First-principles data

Calculations on MgLa12In3 (P4/mmm) with PET-OMat-S (machine-learned potential) yield a formation energy per atom of -0.23 eV/atom.
Calculations on a 2D form of BiI<sub>2</sub>S<sub>2</sub>Sb (Pmn2<sub>1</sub>, #31) (layer count 1) with r2SCAN+D3(BJ) yield a formation energy per atom of -0.51 eV/atom.
Calculations on ordered Ta<sub>0.25</sub>Nb<sub>0.75</sub>Ni<sub>2</sub>Cu (Fmm2, #42) with PBEsol yield a formation energy per atom of -0.21 eV/atom.
With PBEsol, we obtain for InMn<sub>7</sub>Ti (Imm2, #44) (remark: doubtful) a formation energy per atom of 0.05 eV/atom.
Calculations on Al4SbTe3 (I4/mmm) with PET-MAD-S 1.6 (machine-learned potential) yield a formation energy per atom of -0.24 eV/atom.
With r2SCAN, we obtain for Mg2IrAl3 (P63/mmc) a formation energy per atom of -0.48 eV/atom.
Calculations on Y2IrSi (Amm2) with HSE06 (remark: doubtful: it includes the strain energy of another functional's geometry) yield a formation energy per atom of -0.96 eV/atom.
Calculations on Au<sub>4</sub>Mg<sub>3</sub>Y<sub>2</sub> (P-3m1, #164) with r2SCAN yield a formation energy per atom of -0.70 eV/atom.
Calculations on Lu<sub>2</sub>O<sub>7</sub>TiZr (Imma, #74) with PBEsol yield a formation energy per atom of -3.41 eV/atom.
Calculations on Ba4HfSnRu2O12 (R-3m) with MACE-MPA-0 (machine-learned potential) yield a formation energy per atom of -2.38 eV/atom.
With rev-vdW-DF2, we obtain for MoSe<sub>5</sub>Te<sub>3</sub>VW<sub>2</sub> (Pm, #6) a formation energy per atom of -0.43 eV/atom.
With PBEsol, we obtain for Fr<sub>2</sub>I<sub>5</sub>Tl<sub>3</sub> (C2/m, #12) a formation energy per atom of -1.08 eV/atom.
Calculations on GeSeTe<sub>3</sub>Zr (Cmc2<sub>1</sub>, #36) with r2SCAN+D3(BJ) yield a formation energy per atom of -0.70 eV/atom.
With PBEsol, we obtain for Sc3CuO (Cmcm) a formation energy per atom of -1.38 eV/atom.
With r2SCAN, we obtain for Fe8Sn (I4/mmm) (remark: doubtful: it relaxed to a cell whose proportions differ from the given one's by over 8%) a formation energy per atom of 0.12 eV/atom.
Calculations on B<sub>4</sub>InN<sub>4</sub>P (R3m, #160) with LDA (remark: doubtful: it includes the strain energy of another functional's geometry) yield a formation energy per atom of -0.62 eV/atom.